DFT results

α-cristobalite SiO2(101) surface with 4.9 single silanol groups per nm², band of the O-H stretch of OH bonded to Hf (2 modes per cell) at the reacting site before the step O-Hf(NEtMe)(OH)2* + H2O → O-Hf(OH)3* + HNEtMe (earlier: Hf(NEtMe)4 binds at O-H and loses NEtMe as HNEtMe, then H2O replaces the grafted group's NEtMe with OH, releasing HNEtMe (twice)), 1.6 nm² cell | r2SCAN+rVV10 (remark: such values missed their lab check in r2SCAN+rVV10) | intensity-weighted harmonic frequency ΣI_iω_i/ΣI_i 3843 cm-1 | ν_anh (Morse estimate) 3657 cm-1 | harmonic frequency with H replaced by D 2799 cm-1
zinc-blende GaAs (F-43m), N on As's site next to a vacancy of As, charge +1, C1 symmetry, local vibrational mode: the 2nd highest of 3 | RPBE at r2SCAN's lattice (remark: the cell may be too small) | harmonic mode frequency ω (64-site supercell, Brillouin zone sampled at one point) 436 cm-1
ordered Hf0.5Zr0.5O2 (Pc), La substituting for Zr complexed with C substituting for O (La_Zr–C_O), polar orthorhombic phase, Hf and Zr in alternate (001) planes, charge +1, at a 4-fold site of O, C1 symmetry, local vibrational mode: the only one | HSE06 at r2SCAN's lattice (remark: its lab check passed, but had no case like this; the structure may be metastable in r2SCAN) | harmonic frequency 911 cm-1
4H-SiC (P63mc), interstitial C next to interstitial O, 4H polytype, charge -2, C1 symmetry, local vibrational mode: the highest of 4 found about its light atoms | RPBE at r2SCAN's lattice | harmonic frequency 1316 cm-1
otherwise H-passivated (111) surface of Si, band of the umbrella of SiH3 bonded to Si (2 modes per cell) at the reacting site after the step Si2H6(g) → SiH3* + SiH3* (at two neighbouring top atoms (bare Si and bare Si)), 1.2 nm² cell | r2SCAN+rVV10 (remark: the product may have lower forms) | intensity-weighted harmonic frequency ΣI_iω_i/ΣI_i 870 cm-1 | harmonic frequency with H replaced by D 645 cm-1
wurtzite AlN (P63mc), Zr on Al's site next to interstitial H, charge 0, Cs symmetry, local vibrational mode: the 3rd highest of 3 | HSE06 at r2SCAN's lattice | harmonic frequency 1272 cm-1
OH-covered monoclinic HfO2(-111) (2.3 terminal OH nm⁻², 2.3 bridging OH nm⁻²), band of the bend of OH bonded to two Hf (mixed with the skeletal bend at Mo bonded to five F and two O; symmetric Mo-F stretch of F bonded to Hf and Mo; the lower in wavenumber of 2 such; one mode per cell) at the reacting site before the step O-MoF5* + H2O → O-MoF4(OH)* + HF (earlier: MoF6 binds at O-H and loses F as HF), 1.3 nm² cell | r2SCAN+rVV10 (remark: such values missed their lab check in r2SCAN+rVV10; other bonds also changed, which the equation doesn't show; less sure, as it couples to atoms that were held) | harmonic vibrational frequency 358 cm-1
bare (110)-oriented Mo, band of the C-H stretch of CH3 bonded to Al and Mo (the higher in wavenumber of 2 such; one mode per cell) at the reacting site after the step AlMe3 → AlMe2* + Me*, 1.1 nm² cell | rev-vdW-DF2 (remark: such values missed their lab check in r2SCAN+rVV10; the product may have lower forms) | harmonic vibrational frequency 2930 cm-1
hydroxylated hexagonal La2O3(0001) at a coverage of 10.0 OH per nm², band of the bend of OH bonded to Hf and two La (the 4th highest in wavenumber of 4 such; one mode per cell) at the reacting site after the step O-HfCl3* + H2O → O-HfCl2(OH)* + HCl (earlier: HfCl4 binds at O-H and loses Cl as HCl), 1.2 nm² cell | rev-vdW-DF2 (remark: such values missed their lab check in r2SCAN+rVV10; one of several forms of this termination; the product may have lower forms; less sure, as it couples to atoms that were held) | harmonic vibrational frequency 562 cm-1
a-Si3N4 surface (4.3 NH2 nm⁻², 4.3 NH nm⁻²), band of the symmetric N-H stretch of weakly hydrogen-bonded NH2 bonded to Si (one mode per cell) at the reacting site before the step N-H* + HfCl4 → N-HfCl3* + HCl, 1.2 nm² cell | r2SCAN+rVV10 (remark: such values missed their lab check in r2SCAN+rVV10; one small patch, and a learned potential made the glass) | harmonic vibrational frequency 3442 cm-1 | harmonic frequency with H replaced by D 2490 cm-1
diamond (carbon), interstitial C complexed with interstitial C (C_i–C_i), charge 0, C1 symmetry, local vibrational mode: the 2nd highest of 5 found about its light atoms | r²SCAN (remark: the defect has a further local mode, which wasn't calculated) | harmonic frequency 1866 cm-1 | ω_harm (both defect ¹²C → ¹³C) 1831 cm-1
amorphous InGaZnO4 surface with 6.9 OH groups per nm², band of the bend of OH bonded to Ga and In (the lower in wavenumber of 2 such; one mode per cell) at the reacting site before the step O-MoO2Cl* + H2O → O-MoO2(OH)* + HCl (earlier: MoO2Cl2 binds at O-H and loses Cl as HCl), 1.2 nm² cell | r2SCAN+rVV10 (remark: such values missed their lab check in r2SCAN+rVV10; one small patch, and a learned potential made the glass) | harmonic vibrational frequency 682 cm-1 | harmonic frequency with H replaced by D 488 cm-1
2H-tungsten(IV) selenide (P63/mmc), W vacancy complexed with O substituting for Se (V_W–O_Se), 2H polytype, at the measured lattice, charge -3, Cs symmetry, local vibrational mode: the 2nd highest of 4, an asymmetric W-O-W stretch | GGA-PBEsol | harmonic frequency 478 cm-1
clean 2×1-reconstructed Si0.25Ge0.75(001) surface, band of the Si-H stretch of SiH2 bonded to C and Si (2 modes per cell) at the reacting site after the step SiH3CH3(g) → SiH2CH3* + H* (at the two atoms of one dimer (bare Si and bare Si)), 2.5 nm² cell | r2SCAN+rVV10 (remark: the product may have lower forms) | intensity-weighted harmonic frequency ΣI_iω_i/ΣI_i 2176 cm-1 | ν_anh (Morse estimate) 2097 cm-1 | harmonic frequency with H replaced by D 1564 cm-1
zinc-blende SiGe (F-43m), B on Ge's site next to a vacancy of Si, an ordered alloy, charge -1, C3v symmetry, local vibrational mode: the 2nd highest of 3, in a phonon gap | r²SCAN (remark: its lab check passed, but had no case like this; the ground state's spin is unsure; a nearby empty level may soften the modes too much; another spin is lower in r2SCAN) | harmonic frequency 284 cm-1 | harmonic mode frequency ω (64-site supercell, Brillouin zone sampled at one point) 285 cm-1 | harmonic local-mode frequency with boron-10 substituted for the defect's boron-11 atom 289 cm-1
wurtzite gallium mononitride (P63mc), interstitial N complexed with Al substituting for Ga (N_i–Al_Ga), charge 0, C1 symmetry, local vibrational mode: the 6th highest of 6, in a phonon gap | r²SCAN (remark: its lab check passed, but had no case like this) | harmonic frequency 380 cm-1 | harmonic vibrational frequency with the defect's ¹⁴N replaced by ¹⁵N 378 cm-1 | harmonic vibrational wavenumber after ¹⁴N → ¹⁵N isotopic substitution of one N atom 1.37 Å from the defect's N 379 cm-1